Calculated properties

- Sc2SnS4 (#10): r2SCAN total magnetic moment per atom 0.0 Bohr magnetons per atom
- LuScC (#216): r2SCAN ρ_calc 6.71 g/cm^3, energy relative to the most stable decomposition products 15 meV per atom, cohesion energy 5.84 eV atom⁻¹, total DOS at the Fermi energy 0.59 per eV per atom
- Sc3V6C8 (#167): r2SCAN (remark: the magnetic order is undecided) max. atomic moment 0.18 Bohr magnetons, μ0M 0.00 T, modulus of the electron spin polarization P(EF) 0.00 %, magnetic energy difference ΔE = E_other − EFM (lowest-energy other order) -1 meV per magnetic atom
- Gd3NbO7 (#63): r2SCAN+rVV10 (remark: the magnetic order is undecided) max. atomic moment 6.87 Bohr magnetons, μ0M 0.00 T, magnetic energy difference ΔE = E_other − EFM (lowest-energy other order) -3 meV per magnetic atom